Simulation summary

HSE06 gives rhombohedral Rh5Pb (R32, no. 155) (remark: without LO-TO splitting) a highest-frequency Γ mode without LO–TO splitting of 192 1/cm.
PBEsol predicts that trigonal Sr2TeCl2 (P-3m1, no. 164) has a VRH shear modulus G of 17.19 GPa, an aggregate Young's modulus Y (VRH) of 44.59 GPa, an elastic stiffness constant C11 of 55.68 GPa, an elastic stiffness constant C12 of 26.83 GPa and an elastic stiffness constant C13 of 28.69 GPa.
HSE12 predicts that VPd (Pmma) has a frequency of the lowest Γ-point optical mode (negative values denote imaginary frequencies) of -345.8 1/cm.
CAM-B3LYP gives Ti2N2O (I4/mmm) (on the lattice of Zr2N2O) a calculated band gap Eg of 4.72 eV.
PBEsol gives monoclinic Li2AlIrO4 (P2/m, no. 10) (-2% isotropic strain within the (100) plane) a strain energy of 8.940 meV atom⁻¹ and a mean in-plane stress σ∥ (positive = tensile) of -8.188 GPa.
TM gives hexagonal TlCoCl3 (P63/mmc, no. 194) (-0.8% isotropic strain within the (10-10) plane) a calculated band gap Eg of 0.00 eV.
r²SCAN predicts that Zr6CN5 (P-3m1) has a crystallographic density Dx of 7.119 g/cm3, a mean nearest-neighbour (NN) spacing of 2.295 Å, an a-axis length of 3.261 Å, a unit-cell edge length c of 15.94 Å and a mean distance between the zirconium site and the 6 closest atoms of 2.304 Å.
GW (G₀W₀@HSE06) predicts that rhombohedral CdGaSbTe (R3m, no. 160) has a calculated minimum direct energy gap of 0.915 eV.
r²SCAN predicts that Ba2SrV2O8 (R-3m) (remark: doubtful: the cell and its end members may not have kept one structure) has an excess enthalpy over a mechanical mixture of R-3m Ba3V2O8 and R-3m Sr3V2O8 of 16.03 meV atom⁻¹.
GFN1-xTB (tight binding) gives GaAl2BP4 (Amm2) a volume of 19.3 Å3/atom.
OFR2 predicts that WMoSn (I4/mmm) has an E_f of 0.03 eV atom⁻¹.
MGGAC predicts that MgPbP2O8 (C2/m) has a CBM effective mass of 0.73 m₀.